DFT results

* ZrTi2N (P63/mmc), (10-13) surface: r2SCAN meta-GGA workfunction 3.94 eV
* YbHg$_{2}$(21$\bar{3}$2) surface (P6/mmm): r2SCAN meta-GGA workfunction 3.42 eV